Computed values

1. hexagonal silicon carbide [P63mc], Si-site Nb impurity at the basal 30° Shockley partial dislocation with C core, 4H polytype, Burgers vector 1/3⟨1-100⟩, line along ⟨11-20⟩, glide plane (0001), core structure: glide set, with its core atoms paired along the line, one defect per 12.3 Å of line: r2SCAN (remark: this method missed its lab check in Si; the core shifts or is rebuilt, so it depends on the defects' spacing) defect–dislocation binding energy at EF = EV + 0.44 eV, positive for attraction 0.80 eV, defect–dislocation binding energy at EF = EV + 1.85 eV, positive for attraction 2.45 eV